compound, space group, theory, reflectance at a wavelength of 450 nm [%], reflectance at a wavelength of 550 nm [%], reflectance at a wavelength of 633 nm [%], reflectance at a wavelength of 650 nm [%]
Ca2AuSn, Amm2, r2SCAN, 49, 46, 52, 53
PrCoGe3, I4mm, r2SCAN, 52, 59, 58, 58
CuPdSe2, P-1, r2SCAN, 40, 43, 43, 44
stannite Cu2HgGeTe4, I-42m, r²SCAN+rVV10, 35, 32, 35, 34
La3AgGa2, P4/mmm, r2SCAN, 57, 62, 62, 62
BaCa2MgRh, P4/mmm, r2SCAN, 47, 49, 50, 49
Ti2MoPt, P4/mmm, r2SCAN, 58, 62, 68, 68
LaAu5Si2, Immm, r2SCAN, 46, 49, 56, 56
Hf2ZnAs, P21/m, r2SCAN, 43, 45, 48, 49
Pd8In2As, Immm, r2SCAN, 52, 58, 62, 62
Ti3MnRh2Ga3, P-62m, r2SCAN, 52, 57, 54, 53
CaCu5, R32, r2SCAN, 50, 49, 56, 59